Calculated properties

| Crystal | Space group | Theory | Remark | Result |
|---|---|---|---|---|
| Al2ZrN | Cmmm | MS-B86bl | - | DOS near EF (about ±0.2 eV) 0.491 states/eV per atom |
| Al3Co8Mg4Si | Pm-3m | HSE06 | - | computed E_gap 0.00 eV |
| Pd3Ni | P4/nmm | PBEsol | - | net magnetic moment μ 0.36 μ_B/atom |
| C10H4Bi2S2 | P2_1/c | HSE06+D3(BJ) | doubtful | computed minimum vertical band gap 0.764 eV |